Computed values

When Si diffusion along the Σ13 (510)[001] symmetric tilt grain boundary in fcc Al is calculated with r2SCAN meta-GGA (remark: this method missed its lab check), the migration barrier of the pair of substitutional Si and a vacancy on Al sites (along [001]) is 0.51 eV and the migration barrier of the pair of substitutional Si and a vacancy on Al sites (along [1-50]) is 1.27 eV.